Calculated properties

At the GGA-PBEsol level, Mg3Y3PtPd2 (space group P-62m, hexagonal) shows a formation energy from the elements of -0.75 eV per atom.
According to HSE, CoNi4Al5 (space group C2/m) (remark: doubtful: it includes the strain energy of another functional's geometry) has a formation energy from the elements of -0.64 eV per atom.
At the optB88-vdW level, PdRuF6 (space group R-3, rhombohedral) (remark: doubtful: it includes the strain energy of another functional's geometry) shows a formation energy from the elements of -1.69 eV per atom.
According to OFR2, Ti2Mo2Rh (space group I4/mmm, tetragonal) (remark: doubtful: it includes the strain energy of another functional's geometry) has a formation energy from the elements of -0.48 eV per atom.